{"formula": "Ta10Si3", "sg": "Fmmm, No. 69", "case": "no spin", "xc": "r2SCAN+rVV10", "density [g/cm³]": 14.49, "cohesive energy [eV/atom]": 7.89, "states at Fermi level [per eV per atom]": 0.568}
{"formula": "Ni2In2O5", "sg": "P-3", "xc": "r2SCAN+U", "energy of formation [eV per atom]": -1.5}
{"formula": "Sr2AlIrS5", "sg": "P2_1/c, No. 14", "xc": "r2SCAN", "volume [Å³ per atom]": 24}
{"formula": "Ba2CuCoN2", "sg": "P21/c", "xc": "r2SCAN", "density [g/cm³]": 5.69, "energy above competing phases [meV/atom]": -3, "cohesive energy [eV/atom]": 4.24}
{"formula": "In2SiS5", "sg": "C2/m, No. 12", "case": "no spin", "xc": "r2SCAN+rVV10", "density [g/cm³]": 3.88, "cohesive energy [eV/atom]": 3.88}
{"formula": "RbOCN (rubidium cyanate)", "sg": "Pbcm, No. 57", "case": "(100) slab", "xc": "r2SCAN+rVV10", "surface energy [J/m²]": 0.2}
{"formula": "In4C4PH12ClF12", "sg": "Cm, No. 8", "xc": "r2SCAN", "bulk modulus [GPa]": 61}
{"formula": "GaHfSbO6", "sg": "P2_12_12_1, No. 19", "xc": "r2SCAN+rVV10", "energy of formation [eV per atom]": -2.5}
{"formula": "Ni14O13F2", "sg": "Immm, No. 71", "xc": "r2SCAN+U+rVV10", "volume [Å³ per atom]": 9}
{"formula": "ZnBe5N4", "sg": "R3m, No. 160", "xc": "r2SCAN", "density [g/cm³]": 3.70, "energy above competing phases [meV/atom]": 62, "cohesive energy [eV/atom]": 4.92}
{"formula": "Y3Cu5", "sg": "Cmcm, No. 63", "xc": "r2SCAN", "volume [Å³ per atom]": 19}
{"formula": "MnFeB", "sg": "C2/m, No. 12", "case": "double counting: fixed, kelvin: 600", "xc": "r2SCAN+DMFT at 600 K with a fixed double counting", "magnetic ions' share of the states at the poorer edge of the gap by DMFT, taken as 0 if there is no gap or a wide band sets it [%]": 0.00}
{"formula": "Ba3YInSb4", "sg": "P2_1/c, No. 14", "xc": "r2SCAN", "density [g/cm³]": 5.00, "energy above competing phases [meV/atom]": 90, "cohesive energy [eV/atom]": 3.63}
{"formula": "CuCd3O4", "sg": "P-4m2, No. 115", "case": "start: HSE06", "xc": "G0W0 from HSE06", "band gap by G0W0 from HSE06 [eV]": 1.27, "least direct gap within one spin by G0W0 from HSE06 [eV]": 1.83, "splitting of the conduction edge between the spins by G0W0 from HSE06 [eV]": 0.00, "splitting of the valence edge between the spins by G0W0 from HSE06 [eV]": 0.00}
{"formula": "HfV4O6", "sg": "P-31m, No. 162", "xc": "r2SCAN+U", "volume [Å³ per atom]": 11}
{"formula": "Mg2BCO5NH2", "sg": "Pnc2", "xc": "a learned potential, on a structure that the potential relaxed and DFT didn't", "volume by a learned potential, on a structure that it relaxed and DFT didn't [Å³ per atom]": 12.55, "formation energy by a learned potential, on a structure that it relaxed and DFT didn't [eV per atom]": -1.972, "energy above rivals by a learned potential, on a structure that it relaxed and DFT didn't [meV per atom]": 91}